Calculated properties

Sn₂Se (Cmcm), pressure: 2 GPa by MS-PBEl → DOS near EF (about ±0.2 eV) 0.058 states/eV per atom
BaSrPdGa (R3m) by HSEsol → DOS near EF (about ±0.2 eV) 0.835 states/eV per atom, ⟨vF⟩ 3.917 10⁵ m/s
Sc₄SiSe₃ (I4/mmm) by LDA → DOS near EF (about ±0.2 eV) 0.402 states/eV per atom
Ba2Ni3Ga (Pmm2) by HISS → DOS near EF (about ±0.2 eV) 0.416 states/eV per atom
Fe₂CuAl₃ (P4/mmm), -1.5% uniaxial deformation along [110] by LDA → DOS near EF (about ±0.2 eV) 0.870 states/eV per atom, electron spin polarization in an energy window around EF -15.11 %, largest on-site spin moment 0.144 Bohr magnetons
γ-FeSi₂ by PBEsol+SOC → DOS near EF (about ±0.2 eV) 0.864 states/eV per atom
RbAs (Cmcm), in the CsAs lattice by TASK → DOS near EF (about ±0.2 eV) 0.442 states/eV per atom
W2SiGe (Cmmm) by r²SCAN → DOS near EF (about ±0.2 eV) 0.623 states/eV per atom, ⟨vF⟩ 6.896 10⁵ m/s